Calculated properties

HSE06 gives Ga2AlP2As (P-3m1, No. 164) (under 4.5 GPa) a N(E) within ~0.2 eV of EF of 0.270 states/eV per atom.
vdW-DF3-opt2 predicts that Ti2WIn (P4/mmm, No. 123) has a N(E) within ~0.2 eV of EF of 0.676 states/eV per atom and an average vF of 3.315 10⁵ m/s.
LDA predicts that Ta2NbGa2 (P4/mbm, No. 127) has a N(E) within ~0.2 eV of EF of 0.346 states/eV per atom.
PBEsol gives Sc2Ni4BCSi2 (Amm2, No. 38) a N(E) within ~0.2 eV of EF of 0.685 states/eV per atom, a Hill shear modulus of 88.78 GPa, a Young's modulus (Voigt–Reuss–Hill average) of 230.9 GPa, a VRH Poisson's ratio of 0.300, a longitudinal sound velocity vl (polycrystalline) of 7.269 km/s and a polycrystalline shear wave velocity of 3.884 km/s.
PBEsol gives AlB4As5 (R3m, No. 160) a N(E) within ~0.2 eV of EF of 0.103 states/eV per atom.
WC predicts that LuTiGa (P4/nmm, No. 129) has a N(E) within ~0.2 eV of EF of 1.086 states/eV per atom.
LDA predicts that Mo2PtRh (P4/mmm, No. 123) has a N(E) within ~0.2 eV of EF of 0.724 states/eV per atom and an average vF of 4.636 10⁵ m/s.
PBEsol+SOC predicts that LaIrCoO6 (P312, No. 149) (remark: doubtful) has a N(E) within ~0.2 eV of EF of 0.516 states/eV per atom, a maximum local spin moment of 0.631 Bohr magnetons and a largest orbital moment magnitude on any atom of 0.096 Bohr magnetons.
WC gives Al4N2PAs (Pm, No. 6) a N(E) within ~0.2 eV of EF of 0.082 states/eV per atom.
r2SCAN predicts that Au3Sn (Pmmn, No. 59) has a N(E) within ~0.2 eV of EF of 0.233 states/eV per atom.
HSE06 predicts that L12 AgCu3 (Pm-3m) (remark: doubtful) has a N(E) within ~0.2 eV of EF of 0.292 states/eV per atom and an average vF of 10.77 10⁵ m/s.
PBEsol gives La2PtCuC (P4/mmm, No. 123) a N(E) within ~0.2 eV of EF of 0.764 states/eV per atom, a Hill shear modulus of 37.03 GPa, a Young's modulus (Voigt–Reuss–Hill average) of 98.56 GPa, an elastic modulus C11 of 158.2 GPa, an elastic modulus C12 of 35.41 GPa and an elastic modulus C13 of 54.52 GPa.